Calculated properties

NaLiTa2O6 [R32]
functional: DFT-r2SCAN
mixing energy relative to LiTaO3 and NaTaO3 in the R-3c structure: 19.68 meV atom⁻¹

NaLi3Ta4O12 [R32]
functional: DFT-PBEsol
remark: doubtful: the cell and its end members may not have kept one structure
mixing energy relative to LiTaO3 and NaTaO3 in the R-3c structure: 11.56 meV atom⁻¹